DFT results

| compound | case | method | remark | result |
|---|---|---|---|---|
| O-doped InN (P63mc, 6.25% of N sites substituted, 2.0×10²¹ cm⁻³) | neutral dopants on a regular lattice, r2SCAN cell of the dopant-free crystal, SOC off | LAK on r2SCAN geometries | not checked against measurements | number of free electrons per dopant atom 1 |
| substitutionally Se-doped InAlP2 (P-4m2, 3.12% of P sites, 6.8×10²⁰ cm⁻³) | chemically ordered alloy, periodic neutral impurities, r2SCAN lattice of the undoped host, spin-orbit coupling neglected | LAK on r2SCAN geometries | not checked against measurements | number of free electrons per dopant atom 1 |
| BP (F-43m) with S on 3.12% of the P sites (1.3×10²¹ cm⁻³) | periodic array of neutral dopants, at the undoped r2SCAN lattice, no spin-orbit coupling | TASK on r2SCAN geometries | not checked against measurements | number of free electrons per dopant atom 1 |
| S-doped GaSb (F-43m, 5.5×10²⁰ cm⁻³, 3.12% of Sb sites substituted) | periodically repeated neutral impurity, at the pure host's r2SCAN+rVV10 lattice constants, SOC not included | r2SCAN meta-GGA | not checked against measurements | number of free electrons per dopant atom 1 |
| cubic SrTiO3 (Pm-3m) with Cl on 2.08% of the O sites (1.0×10²¹ cm⁻³) | periodic array of neutral dopants, at the undoped r2SCAN lattice, no spin-orbit coupling | r2SCAN meta-GGA | not checked against measurements; forms that distort the whole host were lower | number of free electrons per dopant atom 1 |
| I-doped ZnSe (F-43m, 3.4×10²⁰ cm⁻³, 1.56% of Se sites substituted) | neutral dopants on a regular lattice, r2SCAN cell of the dopant-free crystal, SOC off | TASK on r2SCAN geometries | not checked against measurements | number of free electrons per dopant atom 1 |
| Te-doped GaP (F-43m, 7.7×10²⁰ cm⁻³, 3.12% of P sites substituted) | neutral dopants on a regular lattice, r2SCAN cell of the dopant-free crystal, SOC off | r2SCAN meta-GGA | not checked against measurements | number of free electrons per dopant atom 1 |
| GaAlAs2 (P-4m2) with Se on 3.12% of the As sites (6.8×10²⁰ cm⁻³) | ordered alloy, periodic array of neutral dopants, at the undoped r2SCAN lattice, no spin-orbit coupling | HSE06 on r2SCAN geometries | not checked against measurements | number of free electrons per dopant atom 1; theoretical Eg (undoped host) 1.825 eV |
| α-Ga2O3 (R-3c) with Ce at 3.12% of the Ga positions and a dopant density of 1.3 × 10²¹ /cm³ | neutral dopants on a regular lattice, r2SCAN cell of the dopant-free crystal, SOC off | LAK on r2SCAN geometries | not checked against measurements; one dopant per cell can't show mixed charge states; dopant states pin the Fermi level, so the carrier count is an estimate | number of free electrons per dopant atom 0.07 |
| MgZnO2 (Pmc21) with Sb on 6.25% of the Zn sites (1.3×10²¹ cm⁻³) | ordered alloy, periodic array of neutral dopants, at the undoped r2SCAN lattice, site symmetry m, no spin-orbit coupling | r2SCAN meta-GGA | not checked against measurements; another form is close in energy, and other methods may prefer it; one dopant per cell can't show mixed charge states | number of free electrons per dopant atom 1 |
| I-substituted SnO2 (P42/mnm, O-site dopant fraction x = 2.08%, N_I = 1.1×10²¹ cm⁻³) | neutral dopants repeated periodically, r2SCAN lattice constants of the undoped host, site symmetry m (Cs), SOC neglected | r2SCAN meta-GGA | not checked against measurements; another form is close in energy, and other methods may prefer it | number of free electrons per dopant atom 1 |
| In-site-doped In2O3 (Ia-3) with [Hf]/([Hf] + [In]) = 1.56% (4.8×10²⁰ cm⁻³) | periodic supercell, dopant charge state q = 0, site next to 6 O, undoped r2SCAN cell parameters, site point group 2, SOC not included | LAK on r2SCAN geometries | not checked against measurements; another form is close in energy, and other methods may prefer it | number of free electrons per dopant atom 1 |
| Se-doped InSb (F-43m, 2.3×10²⁰ cm⁻³, 1.56% of Sb sites substituted) | periodically repeated neutral impurity, at the pure host's r2SCAN+rVV10 lattice constants, SOC not included | LAK on r2SCAN geometries | not checked against measurements | number of free electrons per dopant atom 1 |
| MgZnO2, Pmc2₁ phase, with 12.5% of Mg replaced by Ce (2.6 × 10^21 cm^-3) | chemically ordered alloy, periodic neutral impurities, r2SCAN lattice of the undoped host, spin-orbit coupling neglected | LAK on r2SCAN geometries | not checked against measurements; one dopant per cell can't show mixed charge states | number of free electrons per dopant atom 1 |
| Ge_B-doped cubic BN (F-43m) at 1.56% B-site occupancy (1.3×10^21 cm^-3) | neutral dopants on a regular lattice, r2SCAN cell of the dopant-free crystal, SOC off | TASK on r2SCAN geometries | not checked against measurements | number of free electrons per dopant atom 1 |
| 2H-WSe2 (P63/mmc) with Br on 2.08% of the Se sites (6.7×10²⁰ cm⁻³) | bulk layered crystal, periodic array of neutral dopants, at the undoped r2SCAN+rVV10 lattice, no spin-orbit coupling | LAK on r2SCAN+rVV10 geometries | not checked against measurements; one dopant per cell can't show mixed charge states | number of free electrons per dopant atom 1 |
| BAs (F-43m) with S on 6.25% of the As sites (2.3×10²¹ cm⁻³) | periodic array of neutral dopants, at the undoped r2SCAN lattice, no spin-orbit coupling | HSE06 on r2SCAN geometries | not checked against measurements | number of free electrons per dopant atom 1; theoretical Eg (undoped host) 1.820 eV |
| CdS:Al (wurtzite, P6₃mc) with Al replacing 1.39% of the Cd atoms (2.8×10²⁰ cm⁻³) | periodically repeated neutral impurity, at the pure host's r2SCAN+rVV10 lattice constants, SOC not included | TASK on r2SCAN geometries | not checked against measurements | number of free electrons per dopant atom 1 |
| tungsten-doped Zn2SnO4 (P4122) (W on 3.12% of Zn sites, 7.7 × 10²⁰ W atoms per cm³) | periodic supercell, dopant charge state q = 0, site next to 6 O, undoped r2SCAN cell parameters, site point group 2, SOC not included | TASK on r2SCAN geometries | not checked against measurements; one dopant per cell can't show mixed charge states | number of free electrons per dopant atom 1 |
| MgZnO2 (Pmc21) with Al on 12.5% of the Mg sites (2.6×10²¹ cm⁻³) | ordered alloy, periodic array of neutral dopants, at the undoped r2SCAN lattice, no spin-orbit coupling | r2SCAN meta-GGA | not checked against measurements | number of free electrons per dopant atom 1 |
| Hf-doped GaN (P63mc, 2.78% of Ga sites substituted, 1.2×10²¹ cm⁻³) | neutral dopants on a regular lattice, r2SCAN cell of the dopant-free crystal, SOC off | TASK on r2SCAN geometries | not checked against measurements | number of free electrons per dopant atom 1 |
| crystalline InGaZnO4 (R3m) at a substitutional V doping level of 1.4×10²¹/cm³ (Zn-site fraction 11.1%) | crystal with separate Ga and Zn layers, neutral dopants in a periodic supercell, undoped r2SCAN lattice parameters, without SOC | LAK on r2SCAN geometries | not checked against measurements; one dopant per cell can't show mixed charge states | number of free electrons per dopant atom 1 |